Compound  System  Theory  Remark  Eigenvalue of A(²⁹Si) closest to zero [MHz]  Intermediate-magnitude principal value of the ²⁹Si hyperfine tensor [MHz]  Largest-magnitude principal value of the ²⁹Si hyperfine tensor [MHz]
Si  substitutional Mg impurity, charge +1, spin 3/2, about Td symmetry, nucleus: Si with 4 Si at 2.33 to 2.36 Å, 3.9 Å from the atom with the most spin, mean of 12 alike  HSE06  the isotropic part lacks core polarization  -0.84  2.60  2.78